Simulation summary

## gaseous Pt(CO)3(SMe2)⁺, doublet, cation of: tricarbonyl(dimethyl sulfide)platinum
ωB97X-D3(BJ) results
Hirshfeld charge on the Pt atom: 0.25 e
least positive Hirshfeld charge on one carbonyl ligand: 0.10 e
most positive Hirshfeld charge on one carbonyl ligand: 0.12 e
Hirshfeld charge on the dimethyl sulfide ligand: 0.40 e
Hirshfeld spin population on the Pt atom: 0.45
lowest Hirshfeld spin population on one carbonyl ligand: 0.13